| Formula | Functional | Zero-point energy change on adsorption [eV] | Net Bader charge on the adsorbate [e] | Work function change on adsorption (one adsorbate per 1.16 nm²) [eV] | Highest harmonic wavenumber of the adsorbate [cm-1] |
|---|---|---|---|---|---|
| CH₃CH₂CH₃ on a NiSi(010) surface terminated by both Ni and Si atoms (indexed with b < a < c) | rev-vdW-DF2 | 0 | -0.03 | -0.21 | 2996 |